- LiAgMgF4 [Imma]: HSE06 hybrid DFT calculated E_g (direct) 4.26 eV, calculated band-gap energy (incl. SOC) 4.16 eV
- C18H12Br2 [P21/c, No. 14]: HSE06 hybrid DFT calculated E_g (direct) 2.12 eV, calculated band-gap energy (incl. SOC) 2.11 eV